DFT results

Task: estimate the TASK on r2SCAN geometries result for Ge-substituted InAlP₂ (P-4m2, 6.25% of In atoms replaced, dopant density 6.8×10²⁰ cm⁻³) (ordered alloy, periodic dopants in charge state q = 0, undoped lattice parameters from r2SCAN, w/o SOC) (remark: not checked against measurements).
Answer: percentage contribution of germanium to the conduction band minimum (CBM) 6.2 % and conduction-band-edge spin splitting ΔE_c (minority − majority) 0.045 eV